clean (0001)-oriented α-Al2O3 surface, surface Al atom (bonded to 3 O, and to O of the adsorbate; 0.3 Å above the adsorbate-free surface's top heavy atom) beside intact adsorbed iPrOH, surface coverage 0.73 nm⁻² by PBEsol ΔSCF on r2SCAN+rVV10 geometries → Al 2p3/2 CLS relative to the substrate component -0.01 eV
bare RuAl(110), surface Al atom (bonded to 6 Ru and 3 Al, and to Cl of the adsorbate; level with the adsorbate-free surface's top heavy atom) beside reacted HCl (split into Cl (on Al and Ru) and H (on Ru)), coverage 1.00 per nm² by PBEsol ΔSCF on r2SCAN+rVV10 geometries (remark: its lab check passed, but had no case like this; other products may be lower) → Al 2p3/2 CLS relative to the substrate component 0.66 eV
non-crystalline Si3N4 functionalized with NH2 at 4.3 groups/nm² and NH at 4.3 groups/nm², Al atom (bonded to 3 Cl, and to N of the surface) of intact adsorbed AlCl3, surface coverage 0.86 nm⁻² by HSE06 ΔSCF on r2SCAN+rVV10 geometries (remark: not checked against measurements; one small patch, and a learned potential made the glass; the surface is metastable, as it has a lower form) → XPS chemical shift of Al 2p3/2 vs. Al bonded to 3 Cl in AlCl3(g) -3.89 eV
clean NiAl(110), surface Al atom (bonded to 6 Ni and 4 Al, and to O and C of the adsorbate; 0.1 Å above the adsorbate-free surface's top heavy atom) beside reacted Cr(CO)6 (split into C5CrO5 (on Al and Ni) and CO (on Ni)), surface coverage 1.08 nm⁻² by r2SCAN ΔSCF on r2SCAN+rVV10 geometries (remark: its lab check passed, but had no case like this; other products may be lower) → Al 2p3/2 CLS relative to the substrate component 0.60 eV, initial-state contribution to the substrate-referenced aluminum 2p3/2 binding-energy shift 0.51 eV, final-state contribution to the Al 2p3/2 core-level shift relative to the substrate peak 0.09 eV